DFT results

- amorphous In-Ga-Zn-O (In:Ga:Zn = 2:3:1), O atom (bonded to 1 In, 2 Ga and 1 Zn; 3.80 Å from the defect) at interstitial H (charge -1; as a hydroxyl; nearest metals Ga at 2.5 Å, In at 2.7 Å, Ga at 2.9 Å, In at 2.9 Å and Ga at 3.1 Å): DFT (r2SCAN) (remark: not checked against measurements; a learned potential made the glass; metals trap two of the electrons, and in HSE06 such forms are almost never as stable as charge +1; without the cell's charged background, about 0.2 eV higher per unit of positive charge; with the core hole its sign may differ) initial-state ΔBE(O 1s) vs. the O mean in the defect-free film 0.27 eV, initial-state ΔBE(O 1s) vs. the same atom without the defect -0.07 eV
- solid Ti2(OiPr)4Cl4, molecular crystal, space group P21/c, 2 formula units per primitive cell: r2SCAN-D4//rev-vdW-DF2 (remark: the same calculation in rev-vdW-DF2 missed its lab check on differences between like compounds; melting and decomposition are ignored; this method overstates metal-organics' vapor pressures, on average over tenfold; a very soft mode may overstate the entropy and pressure) log10 of the -25 °C saturation vapor pressure in Pa -0.9
- amorphous SiO2 terminated with free OH groups at 1.4 per nm², etch step (*O)3SiF + HF(g) + NH3(g) → (*O)2SiF2 + *OH + NH3(g) (HF breaking the Si-O back bond, with NH3 as the proton's relay), Si site, starting coordination 1 F (1.58 Å) + 3 O (1.62, 1.64, 1.66 Å), rupture of the 1.66 Å bond, lateral cell area 1.45 nm²: r2SCAN+rVV10 (remark: one patch of a glass that a learned potential made; one site of one small amorphous model; the saddle covers only a later part of the step; the surface is metastable, as it has a lower form; charges from the smooth valence density) Bader charge of the reacting Si atom at the transition state 3.26 e, Bader charge of the reacting O atom at the transition state -1.54 e, Bader charge of the reacting F atom at the transition state -0.86 e, Bader charge of the reacting N atom at the transition state -1.30 e
- initially bare monoclinic HfO2(-111), after adding 10.7 HF per nm², one impact of a neutral 25 eV Ar atom, normal impact, in-plane distance from the aim point 1.26 Å for H (depth 0.3 Å) and 1.79 Å for F (depth 0.2 Å), sample at 0 K, depths referenced to the topmost host atom, negative outward: r2SCAN molecular dynamics (remark: the total energy wasn't well conserved; one trajectory, not a mean) ΔE_pot at 206.6 fs 10.29 eV, ΔE_pot at 327.4 fs 10.73 eV
- Cl absorbed interstitially just under the (0001) surface of Ti, 1.9 Cl/nm², most stable site at a depth of 2.15–4.3 Å: rev-vdW-DF2 (remark: this method missed its lab check on pure metals; magnetic, but relaxed without spin) Cl absorption energy relative to gas-phase HCl − ½ H2 (negative = exothermic) -0.23 eV, energy relative to adsorbed Cl 2.63 eV
- a free-standing (110) film of 4 cation layers cut from rutile (P42/mnm) TiO2, 2×1 cell, with 1 × (O replaced by 2 Cl) on each face per 38 Å² cell: r2SCAN+rVV10 (remark: not checked against measurements) mean d(M–O_3c) at the surface 1.97 Å, average q_Bader of surface O bound to 3 cations -1.20 e
- Au (Fm-3m), La impurity: RPBE on r2SCAN geometries (remark: the same calculation in r2SCAN missed its lab check on differences between solutes) equilibrium activation enthalpy of vacancy-assisted diffusion, with its most stable site as the zero of energy 0.30 eV
- RhAl (Pm-3m), free-standing (110) slab, 5.05 nm thick,, conduction along [001] at 300 K, 24 atomic planes thick: PBEsol on rescaled r2SCAN geometries (remark: not checked against measurements) ballistic conductance divided by width (G_b/W) 31.5 G₀/nm, specific ballistic conductance G_b/A 0.484 ×10¹⁵ S/m², ballistic conductance per unit area relative to bulk 1.00, conductivity relative to bulk at the same constant relaxation time 0.874
- AlHF2/NiAl(100) (Al-terminated): detailed balance with unit sticking on optB88-vdW//rev-vdW-DF2 (remark: the same calculation in rev-vdW-DF2 missed its lab check on binding energies) lg(k_des/s⁻¹) at T = 200 °C -9.4, lg(k_des/s⁻¹) at T = 300 °C -4.8, lg(k_des/s⁻¹) at T = 400 °C -1.6
- (100)-oriented germanium (2×1 surface, 1 OH + 1 H on each dimer, all OH on one side of the dimer row), etch step (*Ge)2(*GeH)Ge(OH) + H2O(g) + H2O(g) → (*Ge)(*GeH)Ge(OH)2 + *GeH + H2O(g) (H2O breaking the Ge-Ge back bond, with a second H2O as the proton's relay), Ge centre, initial d(Ge–O) = 1.80 Å, d(Ge–Ge) = 2.44, 2.45, 2.52 Å, breaking the bond initially 2.45 Å long, 1.28 nm² cell: r2SCAN+rVV10 equilibrium length of the product's new Ge-O bond 1.78 Å, equilibrium length of the product's new Ge-H bond 1.54 Å
- the aqueous oxidation of the Si-As bond of SiH2(OH)-AsH2 (a cluster model of arsenic-doped silicon) by H2O2 with HF, 3 further explicit waters, etchant at 1 mol/L, its parts already together, multistep oxidation: PBE0-D3(BJ)/SMD//B3LYP-D4 (remark: this method missed its lab check) Gibbs free energy of the reactant complex relative to the separated reactants at 25 °C 11.1 kJ/mol, ΔG of the adduct intermediate with respect to the separate reactants at 25 °C 69.1 kJ/mol, G(TS2) − G(separated reactants), As–O forms, Si–As breaks, O–O breaks, 2 H transfers, 25 °C 70.2 kJ/mol, ΔG of the product complex vs. separated reactants (25 °C) -368.0 kJ/mol
- amorphous In-Ga-Zn oxide (In:Ga:Zn = 10:1:1), O atom (bonded to 3 In; 3.32 Å from the defect) at an O vacancy holding one H (charge +1; as H on metal; the missing O was bonded to 3 In and 1 Zn; nearest metals In at 2.2 Å, In at 2.3 Å, Zn at 2.7 Å, In at 2.7 Å and Zn at 3.6 Å): DFT (r2SCAN) (remark: such values missed their lab check; a learned potential made the glass) ¹⁷O NMR quadrupolar coupling parameter C_Q 3.10 MHz, asymmetry parameter η of the electric field gradient tensor 0.71
- Si(100)-(2×1), with one Cl on each dimer atom, etch step Cl(g) → Cl (on the site's own Si), with the surface's Ge-Si parted (the first reaction of Cl• near the Si-Si back bond of (*Ge)(*Si)SiCl2; once the site has reacted with 1 Cl2; Ge in place of one of the site's Si neighbours), 1.18 nm² cell: r2SCAN+rVV10 (remark: includes the strain of a crowded layer) Δμ_z per cell (TS − initial surface, z pointing out of the surface) -0.22 e Å, Hirshfeld atomic charge q(Si) of the reacting atom at the TS 0.21 e, Hirshfeld atomic charge q(Cl) of the reacting atom at the TS -0.20 e, shift in the cell's outward dipole moment in the adsorbed-product state, referenced to the surface before the step 0.02 e Å
- near-interface V_O–F defect in the o-Hf0.5Zr0.5O2(100)/a-SiO2 stack, in orthorhombic Hf0.5Zr0.5O2, 1.8 Å from interface 1: hybrid DFT (HSE06) (remark: one site in one model; not checked against measurements) E_bind of F (isolated-atom reference, positive = stable against loss of the atom), same charge +1 with and without the atom 6.89 eV, E_bind of F (isolated-atom reference, positive = stable against loss of the atom), same charge 0 with and without the atom 5.80 eV, E_bind of F (isolated-atom reference, positive = stable against loss of the atom), same charge -1 with and without the atom 5.43 eV, binding energy (positive if bound) relative to a free F atom (Fermi level at the CBM of orthorhombic Hf0.5Zr0.5O2) 4.95 eV
- bare Pt(111), ordered monolayer of the phosphonic acid C12H11O3P (R-PO(OH)2 → RPO3H* + ½ H2, R = biphenyl-4-yl), 3.75 molecules per nm², 1 per cell: r2SCAN+rVV10 on rev-vdW-DF2 geometries (remark: not checked against measurements) reaction energy per molecule relative to the uncoated surface and gas-phase molecules (negative = favorable) -1.70 eV, surface work function prior to functionalisation 5.85 eV
- reaction Ru(EtCp)2* → Ru(EtCp)* + (EtCp)* on Al-terminated RuAl(100) precovered with 1.2 (EtCp) per nm², slab cell with a surface area of 1.61 nm²: harmonic transition-state theory on RPBE//rev-vdW-DF2 (remark: the barrier may be too high, as the path starts above the reactants' lowest state; the layer rearranges into a higher form than its reference, and a lower one may exist; the search may have missed a lower arrangement of the layer; the saddle is mainly another motion than the bond's breaking; may be too fast, as any rise to the separated fragments isn't counted) log10 of the reactive sticking probability at 300 °C, assuming no blocking by the layer -37.3
- a single Ag adatom at a B step (with a triangular microfacet) of Ru(0001): transition-state theory on r2SCAN+rVV10 with PBEsol's prefactor (remark: this method missed its lab check on barriers; the slab's magnetism may be an artefact) Γ_edge per path for hops along the step foot at 25 °C 390000 s⁻¹, Γ_edge per path for hops along the step foot at 100 °C 8.4e+06 s⁻¹, Γ_edge per path for hops along the step foot at 250 °C 2.8e+08 s⁻¹, Γ_edge per path for hops along the step foot at 400 °C 1.9e+09 s⁻¹
- the reaction CHCCCHCO* → CHCCCH* + CO* on Ir(100): harmonic transition-state theory on r2SCAN+rVV10//rev-vdW-DF2 (remark: the same calculation in rev-vdW-DF2 missed its lab check on barriers) log10 of the forward rate constant in s⁻¹ at 200 °C 10.0, log10 of the forward rate constant in s⁻¹ at 300 °C 10.6, log10 of the forward rate constant in s⁻¹ at 400 °C 11.0, log10 of the backward rate constant in site⁻¹ s⁻¹ at 300 °C and unit coverages -2.4
- IrCl3* → IrCl2* + Cl* on Si-terminated IrSi(011) (b < a < c) with 12.7 H nm⁻² preadsorbed, slab cell with a surface area of 1.57 nm²: rev-vdW-DF2 (remark: this method missed its lab check on clean surfaces' barriers; the barrier may be too high, as the path starts above the reactants' lowest state; no saddle, and the path may rise further) E_max(proposed path) − E(gas-phase reactant) -3.12 eV
- SiH2Cl2(ads) → SiHCl2(ads) + H(ads) on WSi2(112) (tetragonal, Si termination, O precoverage 14.5 nm⁻²), slab cell with a surface area of 1.24 nm²: rev-vdW-DF2 (remark: not checked against measurements; the surface itself rearranges; it may split as it lands; the layer rearranges into a higher form than its reference, and a lower one may exist; an adsorbed state may be short-lived; the layer rearranges into a lower form than its reference; the layer has a lower arrangement that the search missed; may include a further rebuilding of the surface) Δ_rE for separately adsorbed species 0.47 eV
- diamond (C), Be_C-S_C associate, most favourable atomic arrangement for each defect charge: hybrid DFT (HSE06) hydrostatic strain-induced shift in formation energy for charge state q = -1 at ΔV/V = -1.5%, with E_F at the valence band maximum 490 meV, hydrostatic strain-induced shift in formation energy for charge state q = -1 at ΔV/V = +1.5%, with E_F at the valence band maximum -484 meV, change in defect formation energy at -2% biaxial strain in the (001) plane, most favorable orientation, charge state -1, Fermi level at the VBM 860 meV, change in defect formation energy at +2% biaxial strain in the (001) plane, most favorable orientation, charge state -1, Fermi level at the VBM -1681 meV, formation enthalpy change of the defect in charge state -1 with uniaxial loading along [110] to -1% strain, preferred orientation, Fermi energy at the valence-band edge 172 meV, formation enthalpy change of the defect in charge state -1 with uniaxial loading along [110] to +1% strain, preferred orientation, Fermi energy at the valence-band edge -551 meV
- bare Cu(100), C atom (bonded to 3 H and N; one of 6 alike) of intact adsorbed HfCp(NMe2)3, coverage 0.99 per nm²: r2SCAN ΔSCF on r2SCAN+rVV10 geometries (remark: its lab check passed, but had no case like this) C 1s binding energy (referenced to the Fermi level, calibrated to one measured line) 285.80 eV
- amorphous Ga-Zn oxide (Ga:Zn = 1:5), O atom (bonded to 4 Zn; 3.79 Å from the defect) at an O vacancy (charge +2; the missing O was bonded to 1 Ga and 3 Zn; nearest metals Zn at 2.0 Å, Zn at 2.4 Å, Zn at 2.6 Å, Ga at 2.6 Å and Zn at 3.0 Å): DFT (r2SCAN) (remark: such values missed their lab check; a learned potential made the glass) ¹⁷O NMR quadrupolar coupling parameter C_Q 1.45 MHz, asymmetry parameter η of the electric field gradient tensor 0.65
- clean nickel (111) surface, reaction MoCl5 → MoCl4* + Cl* (dissociative adsorption), in-plane supercell area 0.83 nm²: transition-state theory on rev-vdW-DF2//r2SCAN+rVV10 (remark: r2SCAN+rVV10 missed its lab check on barriers) log10 k_ads→TS (k in s⁻¹) at 100 °C 10.9, log10 k_ads→TS (k in s⁻¹) at 200 °C 11.2, log10 k_ads→TS (k in s⁻¹) at 300 °C 11.5, log10 k_ads→TS (k in s⁻¹) at 400 °C 11.6
- elementary step *TiCl4 → *TiCl3 + *Cl on Si-terminated C54-TiSi2(111) in the presence of 8.8 preadsorbed CH3 per nm², slab cell with a surface area of 1.36 nm²: RPBE//rev-vdW-DF2 (remark: the surface itself rearranges; an adsorbed state may be short-lived; may include a further rebuilding of the surface) activation barrier relative to the adsorbed reactant 2.52 eV
- reaction SiH3CH3* → CH3* + SiH3* on Ni/Si-terminated NiSi(111) precovered with 1.9 (EtCp) per nm², slab cell with a surface area of 1.54 nm²: rev-vdW-DF2 (remark: not checked against measurements) Δ_rE for separately adsorbed species -1.17 eV
- aqueous cleavage of the Si-O bond of Si(OH)2-O in the ring Si(OH)2O(SiH2O) (a cluster model of strained SiO2) by HF2⁻ with NH4⁺, microsolvated by 3 additional H2O, c(preassociated etchant) = 1 mol/L, associative path: LC-ωPBE-D3(BJ)/SMD//B3LYP-D4 (remark: this method missed its lab check) Gibbs free energy of the reactant complex relative to the separated reactants at 25 °C 14.8 kJ/mol, ΔG‡(TS1) vs. separated reactants (Si–F formation + H transfer, 25 °C) 29.2 kJ/mol, ΔG of the adduct intermediate with respect to the separate reactants at 25 °C -22.0 kJ/mol, relative Gibbs energy of TS2 (Si-O cleavage and H transfer, 25 °C, separated reactants = 0) -17.7 kJ/mol, ΔG of the product complex vs. separated reactants (25 °C) -94.9 kJ/mol
- reconstructed amorphous Si3N4 with NH2 and NH, plus 5.2 HF per nm², recoil ejection of SiF(NH2)2 from the surface, SiF(NH2)2 recoiling as a unit along the outward normal, bound to the surface by 1 Si–N bond, its Si initially 1.87 Å below the uppermost atom, 1.16 nm² supercell at 0 K: HSE06 on r2SCAN geometries (remark: not checked against measurements; a learned potential made the glass) unrelaxed binding energy of SiF(NH2)2 (cost of removal as a neutral unit, all atoms fixed) 5.43 eV
- the reaction Si2H6* + I* → SiH3SiH2* + HI* on Si/Ti-terminated Ti5Si3(0001): optB88-vdW//rev-vdW-DF2 (remark: not checked against measurements; the program warned about an electronic state) Δ_rE for separately adsorbed species 2.07 eV
- SiO2/Si(001) stack (structure 3), Si atom (bonded to 4 Si at 2.43 to 2.51 Å; 1.8 Å from the defect's centre; 3.4 Å into the Si from the interface) at a Si vacancy with added H (charge 0; spin moment 1 μB; 3.0 Å into the Si from the interface) in a stack: PBEsol ΔSCF on HSE06 geometries (remark: atoms' shifts narrowly missed their lab check; one small model of the interface; atoms move off their sites; the frozen core made Si's shifts 12% too large in test molecules) Si 2p initial-state shift referenced to the same atom without the defect 0.57 eV, ΔE_B^final(Si 2p), screening term only, vs. the same atom without the defect -0.27 eV
- Hf at the coincidence interface of Cu(111) with Ta-terminated trigonal Ta2N(0001), one solute atom per 0.72 nm², matched at 13:9 surface cells, rotated by 13.9°, Ta2N strained by -1.2% and -1.2%: RPBE (remark: the same calculation in r2SCAN missed its lab check; an idealized interface, with no sites tried inside the Ta2N; the conductor would break within itself first) change in ideal work of separation per segregant atom, Rice-Wang thermodynamic model, segregant on the Ta2N fracture surface (negative if embrittling) 0.78 eV
- 4H-SiC, Mg_Si-Ti_Si associate, 4H polytype, charge 0, spin 1, on the quasi-cubic site of Si and the quasi-cubic site of Si, about C1 symmetry, nucleus: Si with 4 C at 1.86 to 1.88 Å, 1.86 Å from the atom with the most spin: r2SCAN on HSE06 geometries (remark: the ground state is unsure; the isotropic part lacks core polarization) Si-29 contact hyperfine constant 12.5 MHz, A_dip(²⁹Si) (A∥ = A_iso + 2A_dip) -0.34 MHz